Compound, Symmetry, Case, Theory, Result
haradaite (SrVSi₂O₇), -, "oxygen-site sulfur (site 4 of 4), 1 out of 28", GGA-PBEsol, net magnetic moment of the simulation cell (spin only) 4 Bohr magnetons; highest spin magnetic moment among all atomic sites 0.733 Bohr magnetons
Nb₂Rh₅Pt₅ (100) surface, C2/m, t_film = 5.2 Å, GGA-PBEsol, electron work function 4.77 eV